First-principles data

| Compound | Space group | Method | ε_s |
|---|---|---|---|
| CaZnAsH | No. 156 | r²SCAN | 18.6 |
| KSbO2 | C2/c | r²SCAN | 10.0 |
| Pr₄Sc₅Rh₇O₂₄ | No. 14 | r²SCAN | 21.8 |
| Li₃AlF₆ | No. 148 | GGA-PBEsol | 8.6 |
| KI₃Cl₂ | No. 13 | r2SCAN+rVV10 | 14.9 |
| Zr(SCN)₂Cl₂ | No. 2 | r2SCAN+D4 | 10.5 |
| Ti₂NbO₂N₃ | No. 12 | r²SCAN | 44.4 |
| CsRb2Au3As2 | R-3m | r2SCAN+rVV10 | 11.3 |